Sr2Pd6SiSb (C2/m) by r²SCAN → electric field gradient Vzz at Sb 9.75 ×10²¹ V/m², antimony electric field gradient (EFG) asymmetry parameter 0.32, modulus of the antimony nuclear quadrupole coupling e²Qq/h 128 MHz, highest Sb NQR frequency 37.7 MHz
MnAs2 (Pnnm) by r²SCAN → electric field gradient Vzz at Mn 2.13 ×10²¹ V/m², manganese electric field gradient (EFG) asymmetry parameter 0.99, modulus of the manganese nuclear quadrupole coupling e²Qq/h 17.0 MHz, highest Mn NQR frequency 4.51 MHz, electric field gradient Vzz at As 12.3 ×10²¹ V/m², arsenic electric field gradient (EFG) asymmetry parameter 0.61
CaMg11Al (C2/m) by r²SCAN → electric field gradient Vzz at Ca 0.67 ×10²¹ V/m², calcium electric field gradient (EFG) asymmetry parameter 0.58, modulus of the calcium nuclear quadrupole coupling e²Qq/h 0.662 MHz, highest Ca NQR frequency 0.137 MHz, electric field gradient Vzz at Al -0.87 ×10²¹ V/m², aluminum electric field gradient (EFG) asymmetry parameter 0.22
CaCePa2O8 (I-4m2) by r²SCAN → electric field gradient Vzz at Ca 0.25 ×10²¹ V/m², calcium electric field gradient (EFG) asymmetry parameter 0.00, modulus of the calcium nuclear quadrupole coupling e²Qq/h 0.251 MHz, highest Ca NQR frequency 0.054 MHz, electric field gradient Vzz at Ce 3.78 ×10²¹ V/m², cerium electric field gradient (EFG) asymmetry parameter 0.00
barium strontium calcium sulfide BaSrCa2S4 (Imma) by r²SCAN+rVV10 → electric field gradient Vzz at Ba 3.67 ×10²¹ V/m², barium electric field gradient (EFG) asymmetry parameter 0.44, modulus of the barium nuclear quadrupole coupling e²Qq/h 21.0 MHz, highest Ba NQR frequency 10.8 MHz, electric field gradient Vzz at Sr 1.69 ×10²¹ V/m², strontium electric field gradient (EFG) asymmetry parameter 0.50
intermetallic TiFeNi14 (P4/mmm) by r²SCAN → electric field gradient Vzz at Ti -1.00 ×10²¹ V/m², titanium electric field gradient (EFG) asymmetry parameter 0.00, modulus of the titanium nuclear quadrupole coupling e²Qq/h 5.96 MHz, highest Ti NQR frequency 1.28 MHz, electric field gradient Vzz at Fe -0.75 ×10²¹ V/m², iron electric field gradient (EFG) asymmetry parameter 0.00
intermetallic Zr3RhPd2Zn3 (P-62m) by r²SCAN → electric field gradient Vzz at Pd 13.4 ×10²¹ V/m², palladium electric field gradient (EFG) asymmetry parameter 0.00, modulus of the palladium nuclear quadrupole coupling e²Qq/h 215 MHz, highest Pd NQR frequency 64.4 MHz, electric field gradient Vzz at Zn 2.56 ×10²¹ V/m², zinc electric field gradient (EFG) asymmetry parameter 0.03
intermetallic MnPd6Cu5 (Cmmm) by r²SCAN → electric field gradient Vzz at Mn 0.14 ×10²¹ V/m², manganese electric field gradient (EFG) asymmetry parameter 0.24, modulus of the manganese nuclear quadrupole coupling e²Qq/h 1.12 MHz, highest Mn NQR frequency 0.332 MHz